DFT results

## ordered Cd$_{0.6}$Zn$_{0.4}$S$_{0.6}$Te$_{0.4}$ [I$\bar{4}$m2, tetragonal]
Stillinger-Weber (force field) results
second-order elastic constant C$_{44}$: 36.88 GPa
VRH Poisson's ratio: 0.291
aggregate compressional wave velocity V$_P$: 4.515 km s⁻¹
transverse wave speed c$_T$ in a polycrystalline solid: 2.450 km s⁻¹
Debye temperature from elastic constants: 274.4 K

## Cu1 Ni3 Pt2 [P4/mmm, tetragonal]
MACE-MPA-0 (machine-learned potential) results
second-order elastic constant C$_{44}$: 112.9 GPa
VRH Poisson's ratio: 0.316
aggregate compressional wave velocity V$_P$: 4.788 km s⁻¹
transverse wave speed c$_T$ in a polycrystalline solid: 2.481 km s⁻¹
Debye temperature from elastic constants: 353.4 K

## Co1 La2 Si1 [R3m, rhombohedral]
DFT-PBEsol results
second-order elastic constant C$_{44}$: 3.46 GPa

## Al1 Hf2 Pt2 Sb1 [I$\bar{4}$2d, tetragonal]
MACE-MPA-0+D3(BJ) (machine-learned potential) results
second-order elastic constant C$_{44}$: 67.18 GPa
VRH Poisson's ratio: 0.332
aggregate compressional wave velocity V$_P$: 4.466 km s⁻¹
transverse wave speed c$_T$ in a polycrystalline solid: 2.238 km s⁻¹
Debye temperature from elastic constants: 273.9 K

## Sc1 Se2 Y1 [Cm, monoclinic]
MACE-MPA-0 (machine-learned potential) results
second-order elastic constant C$_{44}$: 65.79 GPa
VRH Poisson's ratio: 0.258
aggregate compressional wave velocity V$_P$: 5.168 km s⁻¹
transverse wave speed c$_T$ in a polycrystalline solid: 2.953 km s⁻¹
Debye temperature from elastic constants: 345.7 K

## Pt5 Ru3 [P4/mmm, tetragonal]
PET-OMat-S (machine-learned potential) results
second-order elastic constant C$_{44}$: 122.1 GPa
VRH Poisson's ratio: 0.307
aggregate compressional wave velocity V$_P$: 4.752 km s⁻¹
transverse wave speed c$_T$ in a polycrystalline solid: 2.508 km s⁻¹
Debye temperature from elastic constants: 339.1 K

## SrLa3Zn2 [P4/mmm]
PET-OMat-S (machine-learned potential) results
second-order elastic constant C$_{44}$: 18.92 GPa
VRH Poisson's ratio: 0.239
aggregate compressional wave velocity V$_P$: 3.040 km s⁻¹
transverse wave speed c$_T$ in a polycrystalline solid: 1.780 km s⁻¹
Debye temperature from elastic constants: 183.2 K

## Cu1 Ga3 P2 Se2 [P$\bar{4}$m2, tetragonal]
PET-OMAD-S (machine-learned potential) results
second-order elastic constant C$_{44}$: 48.09 GPa
VRH Poisson's ratio: 0.289

## Rb3Cd2Cl7 [I4/mmm]
SevenNet-l3i5 (machine-learned potential) results
second-order elastic constant C$_{44}$: 6.01 GPa
VRH Poisson's ratio: 0.314
aggregate compressional wave velocity V$_P$: 3.169 km s⁻¹
transverse wave speed c$_T$ in a polycrystalline solid: 1.649 km s⁻¹
Debye temperature from elastic constants: 174.0 K

## Al4 Cu5 [I4/mmm, tetragonal]
EAM (force field) results
second-order elastic constant C$_{44}$: 105.7 GPa
VRH Poisson's ratio: 0.329
aggregate compressional wave velocity V$_P$: 6.405 km s⁻¹
transverse wave speed c$_T$ in a polycrystalline solid: 3.232 km s⁻¹
Debye temperature from elastic constants: 463.3 K

## Bi2 Ca3 Sb1 [P6$_3$/mcm, hexagonal]
MACE-MPA-0 (machine-learned potential) results
second-order elastic constant C$_{44}$: 15.47 GPa
VRH Poisson's ratio: 0.267
aggregate compressional wave velocity V$_P$: 3.477 km s⁻¹
transverse wave speed c$_T$ in a polycrystalline solid: 1.960 km s⁻¹
Debye temperature from elastic constants: 199.1 K

## Ge1 Hf1 O4 [P$\bar{4}$2$_1$m, tetragonal]
MACE-MPA-0 (machine-learned potential) results
second-order elastic constant C$_{44}$: 103.4 GPa
VRH Poisson's ratio: 0.273
aggregate compressional wave velocity V$_P$: 6.388 km s⁻¹
transverse wave speed c$_T$ in a polycrystalline solid: 3.567 km s⁻¹
Debye temperature from elastic constants: 529.7 K

## In4 P4 S1 Zn1 [R3m, rhombohedral]
PET-OMAD-S (machine-learned potential) results
second-order elastic constant C$_{44}$: 26.19 GPa
VRH Poisson's ratio: 0.295
aggregate compressional wave velocity V$_P$: 4.753 km s⁻¹
transverse wave speed c$_T$ in a polycrystalline solid: 2.562 km s⁻¹
Debye temperature from elastic constants: 293.8 K

## Ta4Mo3 [R3m]
SevenNet-0 (machine-learned potential) results
second-order elastic constant C$_{44}$: 32.35 GPa
VRH Poisson's ratio: 0.430
aggregate compressional wave velocity V$_P$: 4.395 km s⁻¹
transverse wave speed c$_T$ in a polycrystalline solid: 1.537 km s⁻¹
Debye temperature from elastic constants: 201.8 K

## ordered Cd$_{0.2}$Zn$_{0.8}$Se$_{0.4}$Te$_{0.6}$ [R3m, rhombohedral]
Stillinger-Weber (force field) results
second-order elastic constant C$_{44}$: 21.70 GPa
VRH Poisson's ratio: 0.321
aggregate compressional wave velocity V$_P$: 4.072 km s⁻¹
transverse wave speed c$_T$ in a polycrystalline solid: 2.089 km s⁻¹
Debye temperature from elastic constants: 232.4 K

## Fe6Co [I4/mmm]
EAM (force field) results
second-order elastic constant C$_{44}$: 120.5 GPa
VRH Poisson's ratio: 0.306
aggregate compressional wave velocity V$_P$: 5.868 km s⁻¹
transverse wave speed c$_T$ in a polycrystalline solid: 3.101 km s⁻¹
Debye temperature from elastic constants: 455.4 K